{"compound": "zinc sulfide", "space_group": "P3m1, trigonal", "system": "As_Zn (site 1 of 8), substituted fraction x = 1/24", "method": "HSE06", "remark": "doubtful: it includes the strain energy of another functional's geometry", "substitutional energy [eV]": 4.5}
{"compound": "MgHg2Zn2Te5", "space_group": "I-4m2, tetragonal", "system": "Au_Mg, substituted fraction x = 1/5", "method": "r2SCAN", "substitutional energy [eV]": 2.7}
{"compound": "PZT 50/50", "space_group": "R3m, rhombohedral", "system": "In_Pb (site 2 of 2), substituted fraction x = 1/8", "method": "r2SCAN+rVV10", "substitutional energy [eV]": 1.2}
{"compound": "PtZn3", "space_group": "Pmmn, orthorhombic", "system": "Co_Pt, substituted fraction x = 1/8", "method": "PET-OMat-S (machine-learned potential)", "substitutional energy [eV]": 1.4}
{"compound": "Li2Sn2Se3", "space_group": "P-1, triclinic", "system": "Pb_Sn, substituted fraction x = 1/10", "method": "LDA", "remark": "doubtful: it includes the strain energy of another functional's geometry", "substitutional energy [eV]": 0.0}
{"compound": "calcium orthostannate", "space_group": "Pbam, orthorhombic", "system": "Ag_Ca, substituted fraction x = 1/8", "method": "r2SCAN", "substitutional energy [eV]": 6.9}
{"compound": "Sr2AlNbO6", "space_group": "Fm-3m", "system": "Y substituting for Nb, 1 in 4", "method": "PET-OMat-S (machine-learned potential)", "substitutional energy [eV]": 2.9}
{"compound": "Hf4S5Te3", "space_group": "Pm, monoclinic", "system": "Sb_Te (site 3 of 3), substituted fraction x = 1/6", "method": "HSE06+D3(BJ)", "substitutional energy [eV]": 1.8}
{"compound": "PdNiGe", "space_group": "P4/nmm, tetragonal", "system": "Cr_Ge, substituted fraction x = 1/8", "method": "HSE06", "remark": "doubtful: it includes the strain energy of another functional's geometry", "substitutional energy [eV]": 2.4}
{"compound": "Ta5NbRh2", "space_group": "P-4m2", "system": "Ti substituting for Nb, 1 in 4", "method": "PET-OMat-S (machine-learned potential)", "substitutional energy [eV]": -0.2}
{"compound": "Sr3ScCrO6", "space_group": "R-3c, rhombohedral", "system": "Cl_O, substituted fraction x = 1/24", "method": "PBEsol", "remark": "not the ground state", "substitutional energy [eV]": 3.8}
{"compound": "barium triselenide", "space_group": "Cmcm, orthorhombic", "system": "I_Se (5-fold site), substituted fraction x = 1/24", "method": "r2SCAN", "substitutional energy [eV]": -0.5}
{"compound": "Sc2SiTe", "space_group": "R-3m, rhombohedral", "system": "As_Si, substituted fraction x = 1/7", "method": "OFR2", "remark": "doubtful: it includes the strain energy of another functional's geometry", "substitutional energy [eV]": -1.9}
{"compound": "Pt5Ni7", "space_group": "C2/m, monoclinic", "system": "Cu_Ni (site 2 of 3), substituted fraction x = 1/21", "method": "HSE06", "remark": "doubtful: it includes the strain energy of another functional's geometry", "substitutional energy [eV]": 0.6}
{"compound": "Y2AuAg3", "space_group": "P4mm, tetragonal", "system": "Sr_Y (next to 6 Ag and 4 Au), substituted fraction x = 1/8", "method": "PBEsol", "substitutional energy [eV]": 1.0}
{"compound": "NaAgF6", "space_group": "R-3", "system": "K substituting for Na, 1 in 4", "method": "PET-OMat-S (machine-learned potential)", "substitutional energy [eV]": -0.3}